Calculated properties

Calculations on MoF6 adsorbed on amorphous Si3N4 with 4.3 NH2 and 4.3 NH per nm² (1.16 nm² cell, gas at 10 Pa) with transition-state theory on HSE06-D3(BJ)//r2SCAN+rVV10 (remark: not checked against measurements; one patch of a glass that a learned potential made; the slab has a lower form) yield a log10 θ$_{mol}$,eq (fractional, non-reactive) at 250 °C of -3.6. Calculations on Si substituting for Ru at the metastable form of the coincidence interface of RuAl(110) with O-terminated α-quartz SiO2(0001) (1 solute per 1.26 nm², 10:6 surface unit cell match, twist angle 0°, SiO$_2$ strain 1.1% and -1%) with DFT (r2SCAN) (remark: not checked against measurements; an idealized interface, with no sites tried inside the SiO2; the partner has distorted; the clean interface may be only metastable; may not be fully relaxed; the host has moments that may be an artifact; the interface was relaxed in a higher electronic state) yield a solute binding energy at the most stable site relative to a substitutional site in bulk RuAl, negative if bound of -2.96 eV. With r2SCAN on HSE06 geometries, we obtain for a vacancy of O next to a vacancy of Si in α-quartz SiO2 (space group P3221) (charge -1, spin 1/2, about C1 symmetry, nucleus: Si with 4 O at 1.59 to 1.65 Å, 1.59 Å from the atom with the most spin) (remark: the isotropic part lacks core polarization) an isotropic hyperfine constant a(²⁹Si) of 24.1 MHz and an anisotropic part b of the silicon-29 hyperfine interaction (where A∥ = a + 2b) of -1.78 MHz. With DFT (r2SCAN), we obtain for a substitutional Au impurity at the Sn site in cassiterite (tin dioxide) (net charge +1 e) (remark: such values missed their lab check, which had only other elements) a mean initial-state Sn 3d binding energy shift of 2 atoms at 3.2 Å from the defect centre, relative to the pristine crystal of 0.39 eV and a mean initial-state Sn 3d binding energy shift of 3 atoms at 3.7 Å from the defect centre, relative to the pristine crystal of 0.34 eV. Calculations on a Si atom (bonded to 3 O at 1.61 to 1.64 Å and 1 N at 1.73 Å; 0.8 Å into the amorphous SiO2 from the interface) in a stack of SiO2 on Si3N4 (model 2) with HSE06 ΔSCF (remark: atoms' shifts narrowly missed their lab check; one small model of the interface; the frozen core made Si's shifts 12% too large in test molecules; includes this model's interface dipole) yield a ΔBE(Si 2p) vs. the amorphous Si$_3$N$_4$ interior mean of 1.29 eV. With DFT-LDA, we obtain for Pca21 Al:HfO$_2$ (6.25% Al on the cation sublattice, 1.56% compensating V_O on the O sublattice, dopants filling adjacent (001) cation planes in sequence) (mechanically free, Hf$_{30}$Al$_2$O$_{63}$ cell, monodomain, long axis as 1, polarization as 3, sign of P taken from the fluorite reference) (remark: not checked against measurements) a d33 of -2.1 pm/V, a d31 of -2.5 pm/V, a d32 of -1.6 pm/V, a d15 of -2.0 pm/V, a d24 of 8.4 pm/V and a substrate-clamped piezoelectric response d33,f along c of -3.37 pm/V. Calculations on the vapor-phase oxidative addition (OA) step Co(CO)$_3$ + SiH$_4$ → CoH(SiH$_3$)(CO)$_3$ with ωB97X-D3(BJ) (remark: the bond is only partly broken in the product) yield a Hirshfeld charge of the cobalt atom in the product of -0.05 e. Calculations on an O atom (neighbours Ga at 1.86 Å (which has 4 O), Zn at 1.90 Å (4 O), Zn at 1.96 Å (4 O), Zn at 2.09 Å (5 O)) in In-Ga-Zn oxide (amorphous, 1:1:4 metal atomic ratio) (quenched sample no. 1, free of defects) with HSE06 ΔSCF on r2SCAN geometries (remark: not checked against measurements; a learned potential made the glass) yield an O 1s XPS binding energy shift vs. the mean over O atoms in the defect-free film of 0.11 eV. Calculations on *COH → *CO + *H on the Co/Si-terminated CoSi(100) facet with RPBE//rev-vdW-DF2 (remark: the saddle has no imaginary mode on a rigid slab; the saddle is mainly another motion than the bond's breaking) yield an activation barrier relative to the adsorbed reactant of 0.27 eV. With RPBE, we obtain for a single Ru adatom on Co(0001) with a quarter monolayer of O (remark: functionals disagree on its spin; the added element's arrangement is assumed) a nearest O neighbor distance at the minimum-energy binding site of 1.98 Å, a perpendicular height over the clean surface's highest atom, in the most favorable site of 0.60 Å, a Bader charge at the most stable site of 0.51 e and a magnitude of the adatom's Hirshfeld magnetic moment (spin only) at the lowest-energy site of 1.50 Bohr magnetons. With DFT (r2SCAN), we obtain for orthorhombic HfBi$_2$ (space group Pnnm, no. 58) (lattice parameters ordered b > a > c) (remark: without dispersion, so weakly bound layers or chains may lie too far apart) an a of 10.249 Å, a cell length b of 15.643 Å and a lattice parameter c of 4.025 Å. Calculations on perovskite SrTiO$_3$:Ba (1 Ba_Sr per 4 f.u.) ((111) film at -2% biaxial strain, space group Pm, pseudocubic axes a ≤ b ≤ c, single domain at 0 K and fixed strain) with DFT-LDA (remark: the same calculation in r2SCAN+rVV10 missed its lab check; functionals disagree on how polar it is; for one orientation of the dopants; the cell is polar, so this may be a frozen ferroelectric's response; omits the quantum motion that keeps real SrTiO3 non-polar) yield an average static dielectric constant of 285, a static out-of-plane permittivity of 400, a static relative permittivity along the a axis of 295, a static ε$_r$ along b of 280 and a static k value in the c direction of 280. With DFT (r2SCAN), we obtain for a Zn atom (bonded to 4 O; 3.98 Å from the defect) at an O vacancy holding two H (charge +2; as one H on metal and a hydroxyl; the missing O was bonded to 3 In and 1 Ga; nearest metals Ga at 1.8 Å, In at 2.3 Å, In at 2.5 Å, In at 2.5 Å and Ga at 3.6 Å) in amorphous In-Ga-Zn oxide (In:Ga:Zn = 2:1:2) (remark: not checked against measurements; a learned potential made the glass; without the cell's charged background, about 0.2 eV higher per unit of positive charge; with the core hole its sign may differ) a Zn 1s binding energy shift without final-state effects, relative to the Zn average in the defect-free film of 0.24 eV and a defect-induced initial-state shift in the Zn 1s binding energy of the same atom of 0.14 eV. With HSE06 on r2SCAN geometries, we obtain for a Zn atom (bonded to 4 O; to 5 O without the defect; 2.39 Å from the defect) at an O vacancy (charge 0; the missing O was bonded to 4 Zn; nearest metals Zn at 1.5 Å, Zn at 1.8 Å, Zn at 2.0 Å, Zn at 2.4 Å and Zn at 3.2 Å) in amorphous In-Zn oxide (In:Zn = 1:5) (remark: such values missed their lab check; a learned potential made the glass) a ⁶⁷Zn quadrupole coupling constant (C_Q) of -19.2 MHz. With RPBE, we obtain for interstitial H atom at the asymmetric Σ75 interface joining (3 $\bar{4}$ 0) and (2 $\bar{1}$1 10) faces of fcc Cu grains, 52.2° misorientation (site 78 of 151, sorted from most to least stable with an ML potential, 1.04 solute atoms nm⁻²) (remark: not checked against measurements) a segregation energy vs. lowest-energy bulk site in Cu (E$_{seg}$ < 0: bound) of 0.04 eV. Calculations on a defect pair of a Ni interstitial defect and B on a lattice site in diamond cubic silicon (lowest formation energy configuration for each q) with HSEsol yield a V$_{rel}$ (q = 0) of -12.7 Å^3, a lower bound over defect orientations of the formation energy change per unit tensile biaxial strain in the (001) plane, defect charge 0 of 70 meV/%, an upper bound over defect orientations of the formation energy change per unit tensile biaxial strain in the (001) plane, defect charge 0 of 113 meV/%, a dE_f/dε for uniaxial stress ∥ [110] (ε > 0 in tension, q = 0, min. over orientations) of 23 meV/% and a dE_f/dε for uniaxial stress ∥ [110] (ε > 0 in tension, q = 0, max. over orientations) of 59 meV/%. With rev-vdW-DF2, we obtain for Me-amd loss from adsorbed Al(Me-amd)(CH$_3$)$_2$, giving Al(CH$_3$)$_2$* + Me-amd*, on Al/Ir-terminated IrAl(110) (Me-amd: N,N'-dimethylacetamidinate) (remark: this method puts whole depositions too far uphill) an energy of reaction with all species adsorbed separately of -0.05 eV. Calculations on H–N bond scission in adsorbed NH to give adatoms on fluorine-precovered Rh(111) (13.9 F atoms/nm²) (surface cell area 1.01 nm²) with harmonic transition-state theory on RPBE//rev-vdW-DF2 (remark: an adsorbed atom has sunk below the surface) yield a log10 of the reverse rate coefficient in s⁻¹ per surface site at 300 °C, for unit coverages of the reacting species of 4.2. With r2SCAN+rVV10, we obtain for Zn-substituted polar orthorhombic ZrO$_2$ with Zn on 9.38% of cation sites and 4.69% of the O sites vacant to compensate it (cell relaxed to zero stress, single Zr$_{29}$Zn$_3$O$_{61}$ SQS, all units switched together through Pbcm, oxygen penetrating the cation planes) (remark: not checked against measurements) a polarization switching barrier of 134.4 meV per formula unit, an energy of the switched state referenced to the as-built state, dopants staying on the same sites of 47.7 meV per formula unit and a spontaneous polarization P$_s$ (half the switched charge along c) of 69.2 μC/cm². Calculations on C on Si's site next to a vacancy of Si in zinc-blende SiGe (space group F-43m) (an ordered alloy, charge +1, spin 1/2, about Cs symmetry, nucleus: Si with 4 Ge at 2.39 to 2.47 Å, 2.47 Å from the atom with the most spin, mean of 2 alike) with r2SCAN on HSE06 geometries (remark: sensitive to the k-mesh; the isotropic part lacks core polarization) yield an isotropic hyperfine constant a(²⁹Si) of -16.9 MHz and an anisotropic part b of the silicon-29 hyperfine interaction (where A∥ = a + 2b) of -3.64 MHz. With DFT (PBEsol), we obtain for a superlattice of alternating rutile TiO$_2$ and SiO$_2$ layers in the (001) orientation (period of 3 + 1 cation planes, relaxed to zero stress, Amm2 symmetry, axes referred to ideal rutile with a ≤ b) (remark: not checked against measurements; the cell is polar, so this may be a frozen ferroelectric's response; undoped rutile TiO2 comes out much too soft) a P$_{ion}$ (formal charges) of 21.9 μC/cm². Calculations on the reaction MoF6 → MoF5* + F* (with one of the surface's O pulled off it and onto the Mo in the product's settled form) on amorphous HfO$_2$ surface with 6.7 F atoms per nm² (1.19 nm² supercell) with HSE06-D3(BJ)//r2SCAN+rVV10 (remark: r2SCAN+rVV10 missed its lab check on barriers; one patch of a glass that a learned potential made; the slab has a lower form) yield a transition-state energy referenced to the reactants at infinite separation of -1.42 eV. Calculations on the reaction Ga-O + H2O → Ga-OH + H-O of one molecule with one Ga-O bond in amorphous Ga2O3 (at one 1.84 Å bond picked as typical, with the attacked Ga bonded to 4 O, and the leaving O to 3 Ga at angles of 114° and 114° to the bond) with r2SCAN+rVV10 (remark: this method missed its lab check on reaction energies; a learned potential made the glass; other bonds change too; the search is unsure in glasses with a metal; the attacked bond doesn't fully break) yield a ΔG of reaction at 25 °C, 1 bar per gas of 0.37 eV, a ΔG of reaction at 400 °C, 1 bar per gas of 1.04 eV and a ΔG of reaction at 900 °C, 1 bar per gas of 1.89 eV. Calculations on the Langmuir–Hinshelwood step H$_2$* + O* → OH* + H* on the (10$\bar{1}$5) surface of Ru precovered with 8.9 O per nm² (surface cell area 1.35 nm²) with harmonic transition-state theory on optB88-vdW//rev-vdW-DF2 (remark: the same calculation in rev-vdW-DF2 missed its lab check on clean surfaces' barriers; the layer rearranges into a higher form than its reference, and a lower one may exist; the search may have missed a lower arrangement of the layer) yield a log10(k$_f$/s⁻¹) at 200 °C, per site at unit coverages of 8.4, a log10(k$_f$/s⁻¹) at 300 °C, per site at unit coverages of 9.0, a log10(k$_f$/s⁻¹) at 400 °C, per site at unit coverages of 9.5 and a log10 of the reverse rate coefficient in s⁻¹ per surface site at 300 °C, for unit coverages of the reacting species of 2.8. With ωB97M-V/SMD//B3LYP-D4, we obtain for the wet-etch step in which aqueous H$_3$O⁺ cleaves the Si-Si bond of the Si cluster model Si(SiH$_3$)F$_2$-SiH$_3$ by acid hydrolysis (microsolvated by 3 extra waters, 1 mol/L etchant, associative route, not the most favorable path found) (remark: this method missed its lab check; probably too high, as the hydronium must stay beside the bond) a Gibbs free energy of activation ΔG‡ at 25 °C for the greatest climb from the reactants or any previously reached minimum of 152.7 kJ mol⁻¹. With r2SCAN on r2SCAN+rVV10 geometries, we obtain for a free-standing (111) slab of monoclinic (P21/c) Hf$_{0.5}$Zr$_{0.5}$O$_2$ with 5 cation layers (Hf and Zr planes interleaved one by one, at the film's relaxed in-plane lattice constants, as-cut reference areas, both faces bare) (remark: not checked against measurements) a surface energy σ (mean of both faces) of 1.36 J m⁻², an energy above the bulk monoclinic (P21/c) polymorph of 416.0 meV per cation and an absolute electrostatic potential energy difference between the vacuum regions on either side of the slab of 0.01 eV. With r2SCAN+rVV10+SOC, we obtain for a vacancy of S beside a vacancy of S across the layer in free-standing monolayer 1T-SnS2 (remark: such values missed their lab check) a trap level E$_t$ − E$_v$ (0/-1) of 2.30 eV, a trap depth E$_c$ − E$_t$ (0/-1) of -0.35 eV, a vacuum-referenced (0/-1) charge transition level of -4.81 eV, a trap level E$_t$ − E$_v$ (-1/-2) of 2.68 eV, a trap depth E$_c$ − E$_t$ (-1/-2) of -0.73 eV and a vacuum-referenced (-1/-2) charge transition level of -4.43 eV. Calculations on the removal of one surface atom as Mo(g) on initially clean Mo(100) after adsorption of 15.2 F atoms per nm² (0.79 nm² surface cell) with RPBE//r2SCAN+rVV10 (remark: not checked against measurements; an upper bound; r2SCAN+rVV10's magnetism here may be an artefact) yield a lowest removal energy found among the sites, with any ligands supplied by the surface of 6.80 eV. Calculations on the reaction CHOH* → COH* + H* on Si-terminated TaSi2(10-12) with r2SCAN+rVV10//rev-vdW-DF2 (remark: the same calculation in rev-vdW-DF2 missed its lab check; the surface itself rearranges) yield an activation barrier relative to the adsorbed reactant of 0.81 eV. With LAK on r2SCAN geometries, we obtain for an O atom (bonded to 2 In, 1 Ga and 1 Zn; 3.10 Å from the defect) at an O vacancy (charge +2; the missing O was bonded to 2 In and 2 Zn; nearest metals Zn at 2.3 Å, In at 2.6 Å, Zn at 2.8 Å, In at 2.8 Å and Ga at 3.1 Å) in In-Ga-Zn oxide (amorphous, 5:1:3 metal atomic ratio) (remark: such values missed their lab check; a learned potential made the glass; includes a lasting rearrangement of the glass) a ¹⁷O quadrupolar coupling constant C_Q of -3.05 MHz. With DFT (r2SCAN), we obtain for an O atom (bonded to 1 In, 2 Ga and 1 Zn; 3.44 Å from the defect) at interstitial H (charge +1; as a hydroxyl; nearest metals In at 2.3 Å, Ga at 2.6 Å, In at 2.6 Å, In at 2.7 Å and Ga at 2.9 Å) in In-Ga-Zn oxide (amorphous, 2:2:1 metal atomic ratio) (remark: not checked against measurements; a learned potential made the glass; without the cell's charged background, about 0.2 eV higher per unit of positive charge; with the core hole its sign may differ) an O 1s binding energy shift without final-state effects, relative to the O average in the defect-free film of 0.20 eV and a defect-induced initial-state shift in the O 1s binding energy of the same atom of -0.01 eV. Calculations on adsorbed SiH$_3$ on the Ni/Si-terminated (111) surface of NiSi at a cyclopentadienyl precoverage of 1.3 nm⁻² (surface cell area 1.54 nm²) with r2SCAN+rVV10//rev-vdW-DF2 (remark: the same calculation in rev-vdW-DF2 missed its lab check on clean surfaces; the clean surface's cell may differ in width) yield a change in adsorption energy relative to the clean surface (positive = weaker binding) of -0.01 eV.